PtInSn in F-43m was studied in LDA (remark: doubtful), where its D(E) averaged from about 0.4 eV below to about 0.4 eV above EF equals 0.340 states/eV per atom and its energy relative to the composition-weighted average of PtSn2 and PtIn2 in their Fm-3m forms equals -29.63 meV/atom.
Within r2SCAN, CaGeIn4Se8 in R3m (cell parameters taken from CaGeIn4S8) (remark: doubtful: a control may not isolate what it is meant to, or may not be quite as described) is found to have a D(E) averaged from about 0.4 eV below to about 0.4 eV above EF of 0.135 states/eV per atom.
MgSc3FeCo in I4/mmm was studied in r2SCAN+rVV10 (remark: doubtful: the cells may be in different spin or electronic states, so their differences needn't come from the stated change), where its D(E) averaged from about 0.4 eV below to about 0.4 eV above EF equals 0.456 states/eV per atom and its energy relative to the composition-weighted average of MgSc3Co2 and MgSc3Fe2 in their P4/mmm forms equals 18.65 meV/atom.
Within r2SCAN+SOC, Pb3C2Ge in Cm is found to have a D(E) averaged from about 0.4 eV below to about 0.4 eV above EF of 0.152 states/eV per atom.
Within SCAN, SrCa3Mg6Ga2 in R3m is found to have a D(E) averaged from about 0.4 eV below to about 0.4 eV above EF of 0.600 states/eV per atom.
Within MS-PBEl, ordered Ta0.75Nb0.25Cr2 in P-4m2 is found to have a D(E) averaged from about 0.4 eV below to about 0.4 eV above EF of 0.980 states/eV per atom and an energy relative to the composition-weighted average of TaCr2 and NbCr2 in their Fd-3m forms of -0.342 meV/atom.
Y3ZnAlIn in I4/mmm was studied in r2SCAN+SOC, where its D(E) averaged from about 0.4 eV below to about 0.4 eV above EF equals 0.519 states/eV per atom and its energy relative to the composition-weighted average of Y3ZnAl2 and Y3ZnIn2 in their P4/mmm forms equals 10.56 meV/atom.
Within optB88-vdW, V3Si5Ge in C2 is found to have a D(E) averaged from about 0.4 eV below to about 0.4 eV above EF of 0.474 states/eV per atom.